Calculated properties

MoPdTe4 in Cm / rev-vdW-DF2 / volume per atom: 25 Å³/atom
UCo2Ge2 in I4/mmm, no. 139, +2.4% biaxial strain in the (001) plane / PBEsol+SOC (remark: doubtful: the cells may be in different spin or electronic states, so their differences needn't come from the stated change) / net magnetic moment μ: 0.1 Bohr magnetons per atom
zinc blende Si0.5Sn0.5, -0.75% biaxial strain in the (111) plane / DFT (PBEsol) / frequency of the lowest Γ-point optical mode (negative values denote imaginary frequencies): 346.9 1/cm
Nb6Al2C in Immm, no. 71, on the lattice of V6Al2C / r2SCAN meta-GGA / D(E) averaged from about 0.2 eV below to about 0.2 eV above EF: 0.537 states/eV per atom
MgZr2ScRu2 in I4/mmm, no. 139 / vdW-DF (remark: doubtful: it includes the strain energy of another functional's geometry) / heat of formation: -0.5 eV/atom
Ta2V3W in R-3m, no. 166, -2% biaxial strain in the (11-20) plane / r2SCAN meta-GGA / strain perpendicular to the (11-20) plane: 1.965 %
CsYCdCl6 in P312 / evGW0@r2SCAN / calculated band gap: 7.5 eV
Hf2Ni3Si4 in P-3m1, no. 164 / AM05 / volume per atom: 15 Å³/atom
ScInTe3 in Cmc2_1, no. 36 / r2SCANh / calculated smallest direct gap: 1.330 eV
Na2Ga2S3Se in R3m / r2SCAN+D3(BJ) / heat of formation: -0.3 eV/atom
NiIrGe2 in P2_1/c, no. 14, -2.25% biaxial strain in the (001) plane / PET-OMat-S (machine-learned potential) / volume per atom: 14 Å³/atom
MgCr5O8 in F-43m / DFT-LDA / volume per atom: 10 Å³/atom